hexagonal Nb₂Fe₃Rh [No. 194] by DFT-r2SCAN => electrons per atom (filled shells, Nb 4d) 4.3, band centre from the Fermi level (filled shells, Nb 4d) -2.33 eV, electrons per atom (filled shells, Fe 3d) 6.7, band centre from the Fermi level (filled shells, Fe 3d) -2.94 eV, electrons per atom (filled shells, Rh 4d) 8.2, band centre from the Fermi level (filled shells, Rh 4d) -3.55 eV
triclinic RaS₂O₇ [No. 2] by DFT-r2SCAN => electrons per atom (filled shells, S 3p) 1.3, band centre from the valence band top (filled shells, S 3p) -6.17 eV, electrons per atom (filled shells, O 2p) 4.9, band centre from the valence band top (filled shells, O 2p) -2.80 eV
tetragonal YRhPdSi₂ [No. 119] by DFT-r2SCAN => electrons per atom (filled shells, Si 3p) 2.9, band centre from the Fermi level (filled shells, Si 3p) -3.96 eV
monoclinic La₂Cu₇Zn₃ [No. 10] by DFT-r2SCAN => electrons per atom (filled shells, Zn 3d) 10, band centre from the Fermi level (filled shells, Zn 3d) -7.38 eV
orthorhombic SnGe₂Te₂Se [No. 36] by r2SCAN+rVV10 => electrons per atom (filled shells, Te 5s) 1.8, band centre from the valence band top (filled shells, Te 5s) -11.11 eV, electrons per atom (filled shells, Te 5p) 4.2, band centre from the valence band top (filled shells, Te 5p) -2.66 eV, electrons per atom (filled shells, Se 4p) 4.4, band centre from the valence band top (filled shells, Se 4p) -3.36 eV
SrErCuS3 [Cmcm] by DFT-r2SCAN => electrons per atom (filled shells, Er 5d) 2.0, electrons per atom (filled shells, Cu 3d) 9.7, band centre from the valence band top (filled shells, Cu 3d) -1.90 eV, electrons per atom (filled shells, S 3p) 5.0, band centre from the valence band top (filled shells, S 3p) -2.98 eV
tetragonal Bi₂RuO₆ [No. 136] by DFT-r2SCAN => electrons per atom (filled shells, O 2p) 4.9, band centre from the Fermi level (filled shells, O 2p) -3.66 eV
PuGe2 [I41/amd] by DFT-r2SCAN => electrons per atom (filled shells, Ge 4p) 2.6, band centre from the Fermi level (filled shells, Ge 4p) -3.43 eV